Computed values

* sapphire (Al$_2$O$_3$), Bi-on-Al substitution, charge -1, spin 1/2, about C3 symmetry, nucleus: Al with 6 O at 1.80 to 1.99 Å, 3.92 Å from the atom with the most spin, mean of 3 alike: HSE06 (remark: the isotropic part lacks core polarization) isotropic ²⁷Al hyperfine coupling a 4.17 MHz, axial ²⁷Al hyperfine coupling b (A∥ = a + 2b) 0.51 MHz
* wurtzite AlN (P63mc), Be on Al's site next to Si on Al's site, charge +1, spin 1/2, about Cs symmetry, nucleus: Al with 4 N at 1.89 to 1.90 Å, 2.84 Å from the atom with the most spin: HSE06 (remark: the isotropic part lacks core polarization) isotropic ²⁷Al hyperfine coupling a 6.60 MHz, axial ²⁷Al hyperfine coupling b (A∥ = a + 2b) 0.40 MHz